MoRu4Ga3 (I4/mmm) / r²SCAN / shear modulus: 107 GPa / modulus of elasticity: 280 GPa / Poisson's coefficient ν: 0.31 / density: 10.7 g/cm³ / modulus of hydrostatic compression: 249 GPa / universal anisotropy index A^U: 0.00
InMgBaGe2 (#119) / r²SCAN / Ge–Ge nearest-neighbor distance: 2.82 Å / In–Ge nearest-neighbor distance: 2.83 Å / Mg–Ge nearest-neighbor distance: 2.83 Å / Ba–Ge nearest-neighbor distance: 3.51 Å
Te3Br (#2) / r2SCAN+rVV10 / number of electrons in occupied 5s states per Te atom: 1.9 / barycentre of the filled part of the Te 5s band referenced to the valence band edge Ev: -11.30 eV / number of electrons in occupied 5p states per Te atom: 3.8 / barycentre of the filled part of the Te 5p band referenced to the valence band edge Ev: -3.10 eV / number of electrons in occupied 4p states per Br atom: 5.5 / barycentre of the filled part of the Br 4p band referenced to the valence band edge Ev: -2.27 eV
LiSr2TcO6 (P21/c) / HSE06 / theoretical E_gap: 2.31 eV
PdBa8N2 (#12) / r2SCAN+rVV10 / Ba–N nearest-neighbor distance: 2.45 Å / Ba–Pd nearest-neighbor distance: 3.11 Å
Mn4Si5O15 (#2) / r2SCAN+U shifted to the HSE06 gap / theoretical optical absorption onset relative to Eg: 0.19 eV / E_onset (direct absorption, α = 10/μm): 5.03 eV / optical absorption coefficient for vertical transitions at a wavelength of 589 nm: 0.00 per μm / photovoltaic efficiency limit of a 0.5 μm film from direct optical transitions: 7.2 %
Al4CoSc2Si2 (#139) / r²SCAN / average Sc Bader charge: 1.48 e / average Co Bader charge: -4.72 e / average Al Bader charge: 1.63 e / average Si Bader charge: -2.38 e
Pt2Sc6O (#14) / r²SCAN / number of electrons in occupied 3d states per Sc atom: 1.8 / occupied Sc 3d band center relative to the Fermi level: -1.86 eV / number of electrons in occupied 5d states per Pt atom: 8.9 / occupied Pt 5d band center relative to the Fermi level: -3.92 eV / number of electrons in occupied 2p states per O atom: 5.0 / occupied O 2p band center relative to the Fermi level: -6.72 eV
W2GdTlO8 (#15) / r²SCAN / number of electrons in occupied 4f states per Gd atom: 7.1 / barycentre of the filled part of the Gd 4f band referenced to the valence band edge Ev: -2.35 eV / number of electrons in occupied 5d states per W atom: 3.1 / barycentre of the filled part of the W 5d band referenced to the valence band edge Ev: -4.12 eV / number of electrons in occupied 2p states per O atom: 4.8 / barycentre of the filled part of the O 2p band referenced to the valence band edge Ev: -2.40 eV
K2ReBr4F2 (C2/m) / r2SCAN+rVV10 shifted to the HSE06 gap / theoretical optical absorption onset relative to Eg: 0.18 eV / E_onset (direct absorption, α = 10/μm): 3.35 eV / optical absorption coefficient for vertical transitions at a wavelength of 589 nm: 0.00 per μm / photovoltaic efficiency limit of a 0.5 μm film from direct optical transitions: 3.6 %
AuPt2Mg3Y3 (#189) / r²SCAN / interband ε2 at 3 eV: 8.2 / interband ε2 at 5 eV: 5.2
Au4Rh2La3 (#12) / r²SCAN / unscreened free-carrier plasma energy ħω_p: 2.98 eV / minimum unscreened ħω_p over polarizations: 2.58 eV / lowest plasmon frequency: 10.91 eV / solar absorptance of an opaque sample: 46 % / VLT (10 nm film): 27 % / bandwidth of hyperbolic dispersion: 0.00 eV